DFT results

Crystal	Symmetry	Functional	Result
PbSnP2S6	P21	HSE06	computed minimum direct band gap 2.63 eV; computed band-gap energy (incl. SOC) 2.34 eV
m-LaVO4	-	HSE06	computed minimum direct band gap 5.37 eV; crystal density 5.05 g/cm³; energy above the convex hull of competing phases 27 meV per atom
Cs2Na2SnSi11As10P2	Pm	HSE06	computed minimum direct band gap 1.96 eV
PbIn32Sn8S31	P1	HSEsol	computed minimum direct band gap 1.06 eV; computed band-gap energy (incl. SOC) 1.05 eV; crystal density 5.10 g/cm³; energy above the convex hull of competing phases 24 meV per atom
CaSi2S5	C2/m	r²SCAN	computed minimum direct band gap 3.15 eV
Au3IrSb4P8F48	P-1	HSE06+D3	computed minimum direct band gap 2.55 eV; crystal density 3.90 g/cm³
Rb4Fe16GeTe19	C2	r²SCAN	computed minimum direct band gap 0.57 eV
TiSiTe4	Cmc21	HSE06	computed minimum direct band gap 0.97 eV; computed band-gap energy (incl. SOC) 0.78 eV